Computed values

gas-phase dissociative ionization e⁻ + ZnMe(NEtMe) → Zn(NEtMe)⁺ + CH3 + 2 e⁻; r²SCAN-D4//ωB97X-D3(BJ) (remark: not checked against measurements); E_th (thermochemical, 0 K) 10.10 eV
the gas-phase dissociative electron attachment e⁻ + BHMeCl → BHMe⁻ + Cl; r²SCAN-D4//ωB97X-D3(BJ) (remark: not checked against measurements); E_th (thermochemical, 0 K) 5.42 eV
gas-phase dissociative ionization e⁻ + InEt2 → InEt⁺ + C2H5 + 2 e⁻; r²SCAN-D4//ωB97X-D3(BJ) (remark: not checked against measurements); E_th (thermochemical, 0 K) 7.67 eV
the gas-phase dissociative ionization e⁻ + V(CF3)Cl3 → VCl3 + CF3⁺ + 2 e⁻; PBE0-D3(BJ)//ωB97X-D3(BJ) (remark: not checked against measurements); E_th (thermochemical, 0 K) 10.55 eV
gas-phase DI channel e⁻ + PbH4 → 2e⁻ + PbH3⁺ + H; CCSD(T)//ωB97X-D3(BJ) (remark: not checked against measurements); E_th (thermochemical, 0 K) 10.30 eV
gas-phase dissociative electron attachment e⁻ + Ir(C5Me5)(CO)2 → Ir(CO)2 + C5Me5⁻; PBE0-D3(BJ)//ωB97X-D3(BJ) (remark: not checked against measurements); E_th (thermochemical, 0 K) 2.95 eV
gas-phase EI fragmentation pathway CoCl2(OH2) + e⁻ → [CoCl2]⁺ + H2O + 2e⁻; B2GP-PLYP-D3(BJ)//ωB97X-D3(BJ) (remark: not checked against measurements); E_th (thermochemical, 0 K) 11.33 eV
gas-phase EI fragmentation pathway Si(NH2)3 + e⁻ → [Si(NH2)2]⁺ + NH2 + 2e⁻; B2GP-PLYP-D3(BJ)//ωB97X-D3(BJ) (remark: not checked against measurements); E_th (thermochemical, 0 K) 10.54 eV
gas-phase EI fragmentation pathway MgF(NH2) + e⁻ → [MgF]⁺ + NH2 + 2e⁻; B2GP-PLYP-D3(BJ)//ωB97X-D3(BJ) (remark: not checked against measurements); E_th (thermochemical, 0 K) 11.38 eV
gas-phase DEA pathway from SnF3(NH2) to the fragment anion NH2⁻ and its neutral counterpart SnF3; B2GP-PLYP-D3(BJ)//ωB97X-D3(BJ) (remark: not checked against measurements); E_th (thermochemical, 0 K) 2.44 eV
dissociative (e,2e) reaction of gas-phase HfHCl leading to neutral HfCl and the H⁺ ion; PBE0-D3(BJ)//ωB97X-D3(BJ) (remark: not checked against measurements); E_th (thermochemical, 0 K) 16.50 eV
the gas-phase dissociative ionization e⁻ + BCl2(NCO) → BCl(NCO) + Cl⁺ + 2 e⁻; ωB97M-V//ωB97X-D3(BJ) (remark: not checked against measurements); E_th (thermochemical, 0 K) 18.15 eV
the gas-phase dissociative ionization e⁻ + GeCl4(NMe3) → GeCl4⁺ + NMe3 + 2 e⁻; r²SCAN-D4//ωB97X-D3(BJ) (remark: not checked against measurements); E_th (thermochemical, 0 K) 11.32 eV
the gas-phase ion-pair formation e⁻ + CHClBr2 → CHClBr⁺ + Br⁻ + e⁻; CCSD(T)//ωB97X-D3(BJ) (remark: not checked against measurements); E_th (thermochemical, 0 K) 7.41 eV
the gas-phase dissociative ionization e⁻ + GaMe3(CO) → GaMe2(CO) + CH3⁺ + 2 e⁻; B2GP-PLYP-D3(BJ)//ωB97X-D3(BJ) (remark: not checked against measurements); E_th (thermochemical, 0 K) 12.73 eV
the gas-phase dissociative ionization e⁻ + MgMe2 → MgMe⁺ + CH3 + 2 e⁻; B2GP-PLYP-D3(BJ)//ωB97X-D3(BJ) (remark: not checked against measurements); E_th (thermochemical, 0 K) 9.23 eV
gas-phase dissociative ionization e⁻ + isoprene → CH2CHC(CH2)2⁺ (rearranged) + H + 2 e⁻, parent molecule: 2-methyl-1,3-butadiene; PBE0-D3(BJ)//ωB97X-D3(BJ); E_th (thermochemical, 0 K) 11.51 eV
gas-phase negative ion formation via e⁻ + MoCl2(NH2) → MoCl(NH2) + Cl⁻; PBE0-D3(BJ)//ωB97X-D3(BJ) (remark: not checked against measurements); E_th (thermochemical, 0 K) 0.67 eV
dissociative electron attachment to gas-phase Mo(C6H6)(CO)3 producing Mo(C6H6)(CO)2⁻ and CO; ωB97M-V//ωB97X-D3(BJ) (remark: not checked against measurements); E_th (thermochemical, 0 K) 1.02 eV
H atom elimination from SnHBr3 upon gas-phase electron capture to leave the SnBr3⁻ anion; B2GP-PLYP-D3(BJ)//ωB97X-D3(BJ) (remark: not checked against measurements); E_th (thermochemical, 0 K) -1.34 eV
the gas-phase dissociative electron attachment e⁻ + SiHCl2I → SiCl2I⁻ + H; r²SCAN-D4//ωB97X-D3(BJ) (remark: not checked against measurements); E_th (thermochemical, 0 K) 0.69 eV
gas-phase DI channel e⁻ + COS → 2e⁻ + CO⁺ + S; B2GP-PLYP-D3(BJ)//ωB97X-D3(BJ) (remark: not checked against measurements); E_th (thermochemical, 0 K) 17.24 eV
the gas-phase ion-pair formation e⁻ + WHF4 → WHF3⁺ + F⁻ + e⁻; CCSD(T)//ωB97X-D3(BJ) (remark: not checked against measurements); E_th (thermochemical, 0 K) 10.20 eV
gas-phase EI fragmentation pathway TiF3(NH3) + e⁻ → [TiF3]⁺ + NH3 + 2e⁻; CCSD(T)//ωB97X-D3(BJ) (remark: not checked against measurements); E_th (thermochemical, 0 K) 10.46 eV